Calculations on NiPd5Tl2H [P4/mmm] with GGA-PBEsol yield a maximum on-site magnetic moment of 0.38 Bohr magnetons, a magnetic polarization J of 0.04 T, an absolute value of the spin polarization at EF of 55 % and a lowest energy among non-FM spin configurations, referenced to FM of 4 meV per magnetic atom.

With r²SCAN+rVV10, we obtain for HgGeMoBr6 [P-1] a net magnetic moment μ of 0.00 μB per atom.

Calculations on ScCo3B2 [P6/mmm] (double counting: fixed, kelvin: 600) with r²SCAN+DMFT at 600 K with a fixed double counting, paramagnetic yield an Eg (DMFT, paramagnetic) of 0.0 eV and a mass enhancement m*/m from DFT+DMFT of 1.29.

Calculations on the (112) surface of AuAs2P [I-42d] with r²SCAN+rVV10 yield a surface energy of 0.47 J m-2.

Calculations on Li6MnN4 [P-43m] with r²SCAN yield a maximum on-site magnetic moment of 0.86 Bohr magnetons, a magnetic polarization J of 0.11 T, an absolute value of the spin polarization at EF of 100 % and a lowest energy among non-FM spin configurations, referenced to FM of 31 meV per magnetic atom.

Calculations on SnGe2 [Cmc21] with r²SCAN yield a V/N of 26.6 Å3/atom.

With r²SCAN+rVV10, we obtain for Mg2MoSe3 [P-1] a volumetric mass density of 5.12 g/cm³, an energy relative to competing phases of 36 meV/atom and an E_coh of 4.09 eV atom⁻¹.

With r²SCAN+rVV10, we obtain for ZnCrTiSe3S [P3m1] a computed minimum direct band gap of 0.29 eV.

With r²SCAN, we obtain for the (112) facet of Nb4BeSi [P4/mcc] a surface energy of 2.67 J m-2.

Calculations on Sr2Fe2As3P [Pm] with r²SCAN yield a net magnetic moment μ of 0.00 μB per atom.

With r²SCAN+rVV10, we obtain for NbTeF2 [P21/m] a V/N of 17.6 Å3/atom.

With r²SCAN, we obtain for Mn2BeSi3 [P4/mmm] (remark: the magnetic order is undecided) a maximum on-site magnetic moment of 0.08 Bohr magnetons, a magnetic polarization J of 0.01 T, an absolute value of the spin polarization at EF of 61 % and a lowest energy among non-FM spin configurations, referenced to FM of 0.0 meV per magnetic atom.